Indium incorporated on the gallium sublattice (In_Ga) in ZnGa₂SiAs₄ (I4̄2m) (site fraction 1/10) was studied in DFT (r2SCAN), where its ΔE_sub equals 0.3 eV. Within rVV10, a two-dimensional structure of AgBrCl (P2₁/m) (number of layers: 2) is found to have a workfunction of 6.7 eV. A neutral Zr-on-Pb antisite in PbAl2ZrO6 (R3) (70-atom cell) was studied in DFT-LDA, where its total spin magnetic moment of the cell equals 1.999 μ_B and its largest atomic spin magnetic moment equals 0.558 μ_B. Within DFT (r2SCAN), the (010) surface of Y2SSe2 (Immm) (5.6 Å film) is found to have an electron affinity (EA) of 3.8 eV. A neutral selenium monovacancy (V_Se) in PbSnSSe (P2/m) (32-atom cell, μi = μi(pure element)) was studied in DFT (PBEsol), where its formation energy E_f equals 1.9 eV. Within DFT (r2SCAN), the (110) surface of CrTiCN (P4mm) (10.4 Å film) (remark: doubtful) is found to have a workfunction of 3.8 eV. Within hybrid DFT (HSE06), RbTlS (P3m1) is found to have a calculated band gap Eg of 2.1 eV. Silicon incorporated on the carbon sublattice (Si_C) in Hf₂Ti₂CN₃ (P4/mmm) (site fraction 1/4) was studied in DFT (PBEsol), where its DOS near EF (about ±0.4 eV) equals 0.373 states/eV per atom. Within DFT (r2SCAN), CaPdBN (P4/nmm) is found to have a cell volume per atom of 13 Å³ per atom. Neutral interstitial zirconium (Zrᵢ) in ZrTaV₂Ge₂ (P4mm) (24-atom supercell) was studied in HSE03, where its DOS near EF (about ±0.4 eV) equals 0.440 states/eV per atom. A (001)-oriented surface of MnCo₅Ga₆ (Immm) (18.0 Å thick film) was studied in DFT (r2SCAN), where its mean NN distance equals 2.455 Å, its z_max − z_min of the slab's atomic positions equals 16.64 Å and its shortest nearest-neighbor distance equals 2.426 Å. Ga₃AlAs₂Sb₂ (Cm) was studied in SevenNet-l3i5 (machine-learned potential), where its formation energy from the elements equals -0.2 eV/atom.